crystal	symmetry	system	method	remark	result
Hf₃MnN	Cmcm	-	SevenNet-0 (machine-learned potential)	doubtful: it relaxed to a cell whose proportions differ from the given one's by over 8%	enthalpy of formation -0.79 eV/atom
Cd₂Zn₃STe₄	R3m	-	Stillinger-Weber (force field)	-	G_VRH 21.23 GPa; Young's modulus (Voigt–Reuss–Hill average) 56.09 GPa; elastic constant C11 78.63 GPa; elastic constant C12 38.05 GPa; elastic constant C13 36.50 GPa; elastic constant C33 91.98 GPa
L10 VIr(101) surface	P4/mmm	slab thickness = 8.7 Å	DFT (PBEsol)	-	work function Φ 4.58 eV
CsCl-type RhIn	Pm-3m	Ta substituting for Rh, 3.12% Ta	DFT (PBEsol)	-	density of states within about 0.4 eV of the Fermi energy 0.471 states/eV per atom
CoPt₂Al₄(0001) surface	R3̄m	slab thickness = 20.3 Å	HSEsol+SOC	doubtful: it includes the strain energy of another functional's geometry	surface energy σ 1.64 J/m2
NaRuBi₂O₆	R3	Se_{O} (3-fold site), on 1 of 18 sublattice sites	SCAN+rVV10	-	density of states within about 0.4 eV of the Fermi energy 0.456 states/eV per atom
TaIrCo	P63/mmc	-	hybrid DFT (HSE06)	-	calculated band-gap energy 0.00 eV
HgZn₃Te₄	P1	-	OFR2	-	calculated largest eigenvalue gap in the neighborhood of the Fermi level 0.713 eV; calculated E_LUMO − E_HOMO 0.713 eV
Cd₂Zn₄STeSe₄	Cm	-	DFT (PBEsol)	-	average electron effective mass 0.08 m_0
BaSrZnAl	R3m	V_{Sr}[0], 28 atoms per supercell	DFT (PBEsol)	-	density of states within about 0.4 eV of the Fermi energy 1.008 states/eV per atom
CsRbHgSn	Amm2	V_{Hg}[0], 32 atoms per supercell	DFT-LDA	doubtful	total spin moment per cell 0.000 μ_B
LaMnAl11	P-1	Ni substituting for Al (next to 10 Al), 1 in 22	r2SCAN+rVV10	-	density of states within about 0.4 eV of the Fermi energy 0.419 states/eV per atom
Ca₂Ag₄ZnAl₃	P4̄m2	Oᵢ[0], 30-atom cell, chemical potentials of the pure elements	DFT (PBEsol)	-	E_f -3.60 eV
Pd₉CuIn₂	P4/mmm	-	DFT (r2SCAN)	-	density of states within about 0.4 eV of the Fermi energy 0.772 states/eV per atom
Sc2Zn2Sn	-	(100) film, about 10 Å thick (on the ordered crystal's own axes), with Y for the outermost Sc	hybrid DFT (HSE06)	-	work function Φ 3.23 eV
Y3AlSe2	Immm	-	DFT (PBEsol)	-	Debye temperature (elastic) 326.1 K
WPt₂Ni(100) surface	I4/mmm	slab thickness = 3.8 Å	PBEsol+DMFT	-	largest persistent d-electron local moment in the paramagnet 0.230 μ_B; largest equal-time local magnetic moment of any d shell 1.054 μ_B; mass enhancement m*/m 1.271
Ba3AuAg3	C2/m	-	optB88-vdW	-	density of states within about 0.4 eV of the Fermi energy 0.589 states/eV per atom
Hf₃Zr₅C₂N₂	C2	-	DFT (r2SCAN)	-	enthalpy of formation -1.08 eV/atom
CsCu₃O₂	P3̄m1	Ni_{Cu}, on 1 of 18 sublattice sites	HISS	-	calculated largest eigenvalue gap in the neighborhood of the Fermi level 3.147 eV; calculated E_LUMO − E_HOMO 3.147 eV; total spin moment per cell 1 μ_B; largest atomic spin magnetic moment 0.957 μ_B
SnGe₄(101) surface	I4₁/a	H-terminated 9.9 Å slab	PBEsol+D3(BJ)	-	EA 3.65 eV
Mg7BeC16	Cm	close pair	HISS	doubtful: it includes the strain energy of another functional's geometry	binding energy E_b of the defect pair (negative for attraction) -0.502 eV
VRu2Ga	Fm-3m	-	DFT (PBEsol)	-	volume per atom 13.2 A^3/atom
Ce2Pd2In	P4/mbm	-	PBEsol+SOC	doubtful	net magnetization 0.01 μB/atom
Nb₂Mo₂S₃Se₅	P3m1	-	rVV10	-	length of lattice vector a 3.381 Å; unit-cell edge length c 25.51 Å
Mg4Au2Zn	R-3m	Al substituting for Zn, 1 in 7	DFT-LDA	doubtful: it includes the strain energy of another functional's geometry	substitution energy E_sub 0.14 eV
Heusler FeCo₂Ge	Fm3̄m	-	DFT (PBEsol)	-	density of states within about 0.4 eV of the Fermi energy 1.169 states/eV per atom; spin polarisation in the vicinity of the Fermi level -67.26 %; largest atomic spin magnetic moment 2.749 μ_B
Ba₃Ag₇In₂	R3̄m	-	DFT (r2SCAN)	-	enthalpy of formation -0.21 eV/atom
KNbO₃	Amm2	Sn_{Nb}, on 1 of 8 sublattice sites	DFT (r2SCAN)	-	length of lattice vector a 3.996 Å; cell parameter along the b axis 5.700 Å; unit-cell edge length c 5.711 Å; average bond length at the dopant site (6 nearest neighbors) 2.071 Å; change in average atomic volume -0.035 %
LiInW₂O₈	C2/c	P_{O} (site 4 of 4), on 1 of 32 sublattice sites	DFT (PBEsol)	-	total spin moment per cell 1 μ_B; largest atomic spin magnetic moment 0.384 μ_B
CaTi₂WO₈	C2/m	-	PET-OMAD-S (machine-learned potential)	doubtful: it relaxed to a cell whose proportions differ from the given one's by over 8%	volume per atom 11.6 A^3/atom
MnIr8	I4/mmm	neutral N interstitial, 27-atom cell	DFT (r2SCAN)	-	density of states within about 0.4 eV of the Fermi energy 0.809 states/eV per atom; spin polarisation in the vicinity of the Fermi level 13.37 %; total spin moment per cell 4.348 μ_B; largest atomic spin magnetic moment 3.235 μ_B